Simulation summary

Calculations on a 2D sheet of Hf2ZrS4Se2 (C2, monoclinic) (1 layer) with rVV10 yield a CBM depth below vacuum of 5.22 eV.
Calculations on the (001) surface of CuMnBiSe3 (P2_1/m, monoclinic) (16.5 Å film) with r²SCAN (remark: not the ground state) yield a CBM depth below vacuum of 4.99 eV.
With DFT-LDA, we obtain for a 2D sheet of YZnPS (R-3m, rhombohedral) (1 layer) a CBM depth below vacuum of 5.35 eV.
With HSE, we obtain for the (010) surface of BaYCuSe3 (P2_1/m, monoclinic) (6.1 Å film) a CBM depth below vacuum of 2.99 eV.
With GGA-PBEsol, we obtain for the (110) surface of β-TaNO (P21/c) (10.5 Å film) a CBM depth below vacuum of 3.65 eV.
Calculations on the (100) surface of In4GaP5 (I-4m2, tetragonal) (6.1 Å film) with vdW-DF2 yield a CBM depth below vacuum of 4.90 eV.
Calculations on the (11-20) surface of TlAsTe2 (R3m, rhombohedral) (6.2 Å film) with r²SCAN yield a CBM depth below vacuum of 4.12 eV.
Calculations on the (110) surface of RbTlS (C2/m, monoclinic) (8.4 Å film) with HSE yield a CBM depth below vacuum of 2.01 eV.
With DFT-LDA, we obtain for the (11-20) surface of InGa2AlO6 (R-3, rhombohedral) (5.2 Å film) a CBM depth below vacuum of 5.38 eV.
Calculations on the (11-20) surface of B4PAs2Sb (R3m, rhombohedral) (6.8 Å film) with DFT-LDA yield a CBM depth below vacuum of 4.90 eV.
Calculations on the (110) surface of alpha-cristobalite aluminum phosphate (10.2 Å film) with HSE06@PBE yield a CBM depth below vacuum of 2.28 eV.
With r²SCAN, we obtain for the (001) surface of CsAuTeSe2 (C2/c) (3.6 Å film) a CBM depth below vacuum of 2.98 eV.
Calculations on a slab model of the (010) surface of MgCdS2 (about 13 Å thick, with Zn for the outermost Mg) with HISS yield a CBM depth below vacuum of 4.46 eV.
With GGA-PBEsol, we obtain for the (100) surface of CsNaZnS2 (C2/c, monoclinic) (10.0 Å film) a CBM depth below vacuum of 3.00 eV.
Calculations on the (11-20) surface of LiAuC2 (P-6m2) (5.6 Å film) with r²SCAN yield a CBM depth below vacuum of 4.14 eV.
With WC, we obtain for the (110) surface of Ga2GeTe (I-42d, tetragonal) (12.6 Å film) a CBM depth below vacuum of 3.95 eV.
Calculations on the (11-20) surface of SrGeF (R-3m, rhombohedral) (4.1 Å film) with GGA-PBEsol yield a CBM depth below vacuum of 2.75 eV.
Calculations on a 2D sheet of hafnium molybdate (HfMo2O8) (P-3m1, trigonal) (2 layers) with HSE yield a CBM depth below vacuum of 5.19 eV.
With DFT-LDA, we obtain for the (010) surface of Ga2AlAs3 (Cc, monoclinic) (10.4 Å film) a CBM depth below vacuum of 4.13 eV.
Calculations on the (110) surface of SrSbS2I (P2_1/m, monoclinic) (4.2 Å film) with r²SCAN yield a CBM depth below vacuum of 3.62 eV.
Calculations on the (10-11) surface of CaMg2P2O8 (P-3, trigonal) (3.8 Å film) with GGA-PBEsol yield a CBM depth below vacuum of 2.55 eV.
With HISS+SOC, we obtain for a sheet of ZrTeS4 (P2/m) (2 layers) (remark: doubtful: the k-points may have missed a band edge, or a crossing of bands) a CBM depth below vacuum of 4.68 eV.
With HSEsol, we obtain for the (100) surface of Cs2MoOF5 (I4mm, tetragonal) (6.4 Å film) a CBM depth below vacuum of 2.45 eV.
With r²SCAN, we obtain for the (010) surface of InSb3Se6 (P2_1/m, monoclinic) (4.1 Å film) a CBM depth below vacuum of 3.79 eV.
With GGA-PBEsol, we obtain for the (110) surface of Ba2SrSeO6 (Fm-3m, cubic) (11.8 Å film) a CBM depth below vacuum of 2.79 eV.
Calculations on a 2D sheet of Pt2SSe3 with EV93 (remark: doubtful) yield a CBM depth below vacuum of 4.10 eV.
With HSE06+D3(BJ), we obtain for a 2D sheet of Hf4S7Se (Cm, monoclinic) (2 layers) a CBM depth below vacuum of 4.93 eV.
Calculations on a 2D sheet of cadmium iodide (CdI2) with HISS yield a CBM depth below vacuum of 3.54 eV.
With r²SCAN+D3(BJ)-ATM, we obtain for the (11-20) surface of FrOsF6 (R-3, rhombohedral) (12.1 Å film) a CBM depth below vacuum of 5.26 eV.
With GGA-PBEsol, we obtain for the (110) surface of Al2SiSe (I-42d, tetragonal) (10.1 Å film) a CBM depth below vacuum of 4.66 eV.
Calculations on the (110) surface of LiTiSi2O6 clinopyroxene (C2/c, monoclinic) (12.6 Å film) with HSE yield a CBM depth below vacuum of 2.42 eV.
With GGA-PBEsol, we obtain for the (100) surface of Si2CGe (Fmm2, orthorhombic) (7.0 Å film) a CBM depth below vacuum of 4.29 eV.